Within harmonic transition-state theory on r2SCAN+rVV10//rev-vdW-DF2, the surface reaction Si2H6_ad → SiH3SiH2_ad + H_ad on Si-terminated CoSi2(111) in the presence of 9.9 coadsorbed Cl per nm² (A = 1.12 nm²) (remark: the same calculation in rev-vdW-DF2 missed its lab check on clean surfaces' barriers; the layer has a lower arrangement that the search missed; the surface itself rearranges; the layer rearranges into a higher form than its reference, and a lower one may exist; may include a further rebuilding of the surface; a lower path may have been missed) is found to have a log10 γ (reaction probability per gas-phase collision with the surface, no blocking by the layer, 300 °C) of -19.6. The reaction N-H* + AlCl3 → N-AlCl2* + HCl (first ligand exchange) on NH2/H-terminated AlN(10-10), with one NH2 per surface Al and one H per surface N (surface supercell of 0.93 nm²) was studied in RPBE//r2SCAN+rVV10 (remark: r2SCAN+rVV10 missed its lab check on barriers; the path ends above the lowest product, and the step's own rise may be far lower), where its effective energy barrier including the desorption step (largest climb from any state to any later state) equals 0.57 eV. Within HSE06, a La interstitial defect (La_i) in zincblende zinc(II) sulfide (in the lowest-energy configuration along its migration path) (remark: not checked against measurements) is found to have a ΔV_rel (q = +3, E_F = E_V) of 46.5 Å^3 and a relaxation volume of the defect with charge +3, electron chemical potential at the CBM of 76.9 Å^3. The band of the Si-O stretch of O bonded to La and Si (the higher in wavenumber of 2 such; one mode per cell) at the reacting site before the step La-O-H* + HfCl4 → La-O-HfCl3* + HCl (earlier: LaCp3 binds at O-H and loses Cp as CpH, then H2O replaces the grafted group's Cp with OH, releasing CpH (twice)) on low-cristobalite SiO2(101) (single-silanol coverage: 4.9 nm⁻²) (simulation cell of 1.6 nm²) was studied in PBEsol (remark: not checked against measurements; other bonds also changed, which the equation doesn't show; rough, from few k-points), where its per-cell infrared absorption intensity summed over x and y in the surface plane equals 110 km/mol.